Simulation summary

1. orthorhombic thallium yttrium zirconium sulfide TlYZrS₆ (space group #47): r2SCAN+rVV10 density 4.63 g/cc, energy above the convex hull of competing phases 35 meV per atom, cohesive energy per atom 4.84 eV/atom
2. LiCo3O4 (space group P-3m1): r2SCAN+U density 5.28 g/cc, energy above the convex hull of competing phases 78 meV per atom
3. rhombohedral sodium magnesium chloride NaMgCl₃ (space group #148): r2SCAN density 2.24 g/cc, energy above the convex hull of competing phases 6 meV per atom, cohesive energy per atom 3.47 eV/atom
4. hexagonal Pt-Be compound PtBe (space group #194): r2SCAN density 14.22 g/cc, energy above the convex hull of competing phases 187 meV per atom, cohesive energy per atom 5.32 eV/atom, DOS(E_F) 0.13 per eV per atom